{"formula": "Pt7Sn", "sg": "Fm-3m", "xc": "PET-MAD-S 1.6 (machine-learned potential)", "Hill shear modulus [GPa]": 47.43, "Young's modulus (Voigt–Reuss–Hill average) [GPa]": 133.2, "elastic stiffness coefficient c11 [GPa]": 272.2, "elastic stiffness coefficient c12 [GPa]": 213.4, "elastic stiffness coefficient c44 [GPa]": 65.32, "Poisson's ratio ν_H in the Hill approximation": 0.405}
{"formula": "Na4OCl2", "sg": "I4/mmm", "xc": "N12", "Hill shear modulus [GPa]": 18.21, "Young's modulus (Voigt–Reuss–Hill average) [GPa]": 45.49, "elastic stiffness coefficient c11 [GPa]": 61.76, "elastic stiffness coefficient c12 [GPa]": 11.21, "elastic stiffness coefficient c13 [GPa]": 16.08}